With PBEsol, we obtain for InLu₂Si₂ (#71) (remark: without LO-TO splitting) an ω_max(Γ) of 438 1/cm.
Calculations on a sheet of Cd2SSe with r2SCAN (remark: without LO-TO splitting) yield an ω_max(Γ) of 232 1/cm.